* γ-Cu3Sn: HSE formation energy per atom 0.0 eV per atom; vs experiment: Cu3Sn (phase not stated): formation enthalpy = -8 kcal/mol